Simulation summary

Crystal	Symmetry	System	Theory	Remark	Result
Ru₆Pd	C2/m, no. 12	-	SG4	-	volume per atom 13.5 Å³ per atom
Sn₆Cu₃Co	P2₁/c, no. 14	(0 0 1) slab, 13.7 Å thick layer	GGA-PBEsol	-	vacuum work function 4.32 eV
Al₇Rh₂Ru₅	P2/m, no. 10	-	TASK	-	average DOS within approximately ±0.4 eV of the Fermi level 0.533 states/eV per atom
Ca2CuF8	C2/m	(100) surface, 8.9 Å film	GGA-PBEsol	-	E_surf 0.48 J m⁻²
VTi₂C₃	I4/mmm, no. 139	-	r²SCAN	-	volume per atom 9.7 Å³ per atom
NiMg₂Br₆	C2/m, no. 12	-	HSE03	-	net magnetization 0.22 μB per atom
PdRuLaSi₂	I-4m2, no. 119	-	r2SCAN+SOC	-	average DOS within approximately ±0.2 eV of the Fermi level 0.492 states/eV per atom
In2NP	P3m1	C substituting for P (site 1 of 2), 1 in 8	BEEF-vdW	doubtful	substitution energy E_sub 2.35 eV
Al₃PtTi₂	Cmmm, no. 65	(0 1 0) slab, 12.0 Å thick layer	GGA-PBEsol	-	average DOS within approximately ±0.2 eV of the Fermi level 0.832 states/eV per atom
ZnAu₅Pd₂	Pbam, no. 55	-	PET-OMat-S (machine-learned potential)	-	GH 28.21 GPa; Hill Young's modulus EH 79.24 GPa; Voigt-Reuss-Hill Poisson ratio ν_VRH 0.404
CuPt₇	Fm-3m, no. 225	Sn replacing Pt (Sn_Pt) (next to 2 Cu and 10 Pt), 1/28 substitution	r²SCAN	-	a 7.829 Å; average distance from the impurity site to the 12 nearest atoms 2.779 Å; volumetric strain based on volume per atom 0.892 %
MoEuO₄Cl	C2/m, no. 12	neutral missing Eu atom (V_Eu), supercell size: 28 atoms, reference: pure elements	GGA-PBEsol	-	E_f 10.70 eV
Sn₂ZnBeAs₄	I-42m, no. 121	(1 0 0) slab, 14.4 Å thick layer	HSEsol	-	calculated VBM–CBM gap 0.29 eV
V₂TaHfS₈	P2/m, no. 10	-	r2SCAN+D3(BJ)	-	mean layer spacing 5.756 Å
MoNb₂	I4/mmm, no. 139	(0 0 1) slab, 9.7 Å thick layer	MS-B86bl	-	vacuum work function 3.60 eV
CoRhMnSi	F-43m, no. 216	(1 1 0) slab, 8.1 Å thick layer	HSE	-	net magnetization 1.37 μB per atom
Pt₃TiCa₂Si₄	C222, no. 21	Pd replacing Pt (Pd_Pt) (4-fold site), 1/9 substitution	r²SCAN	-	average DOS within approximately ±0.4 eV of the Fermi level 0.453 states/eV per atom
NiTaSi	P-62m, no. 189	(10-10) slab, 5.3 Å thick layer	r²SCAN	-	average nearest-neighbor distance ⟨dNN⟩ 2.407 Å; slab thickness between the outermost nuclei 4.080 Å; minimum atomic pair distance r_min 2.325 Å
NbTi₂Zr₂N₅	R3m, no. 160	neutral Nb-on-Ti antisite defect (Nb_Ti) (site 2 of 2), 40-atom supercell	r²SCAN	-	average outward displacement of the defect's nearest neighbors 0.041 Å
AlB2-type zirconium boride	P6/mmm, no. 191	(10-11) slab, 10.8 Å thick layer	HSE	-	calculated VBM–CBM gap 0.00 eV
Al₂CuAg₂	R3m, no. 160	neutral Ag-on-Cu antisite defect (Ag_Cu), 35-atom supercell	r2SCAN+SOC	-	average DOS within approximately ±0.4 eV of the Fermi level 0.276 states/eV per atom
Fe₅Sb₃As	Imm2, no. 44	-	r²SCAN	-	average distance from As to its 7 nearest neighbors 2.637 Å
LiK₂As	Cmcm, no. 63	neutral missing As atom (V_As), supercell size: 32 atoms, reference: pure elements	GAM	doubtful: it includes the strain energy of another functional's geometry	E_f 2.10 eV
WNbSi₃C₅	P3m1, no. 156	N replacing C (N_C) (site 4 of 5), 1/20 substitution	optB86b-vdW	-	average DOS within approximately ±0.4 eV of the Fermi level 0.322 states/eV per atom